crystal  symmetry  case  method  remark  interatomic distance of the most elongated Ge-N neighbor pair at 0% strain in tension [Å]  interatomic distance of the most elongated Ge-N neighbor pair at 1% strain in tension [Å]  interatomic distance of the most elongated Ge-N neighbor pair at 2.5% strain in tension [Å]  interatomic distance of the most elongated Ge-N neighbor pair at 5% strain in tension [Å]  interatomic distance of the most elongated Ge-N neighbor pair at 7.5% strain in tension [Å]  interatomic distance of the most elongated Ge-N neighbor pair at 10% strain in tension [Å]
GaN  P63mc  ordered alloy with Ge on 1 of 8 Ga sites, wurtzite structure, neutral Ga7GeN8 cell of symmetry P3m1, in tension along [0001], other stresses relaxed  r²SCAN  run without spin, though a magnetic state lies lower at the highest stress  1.952  1.967  1.992  2.044  2.112  2.201